Task: estimate the DFT-HSE06 result for MgLuZn in P-62m, No. 189.
Answer: energy of formation -0.3 eV per atom

Task: estimate the DFT-r2SCAN result for Li2ZnIn2Se4S in Cm.
Answer: energy of formation -1.0 eV per atom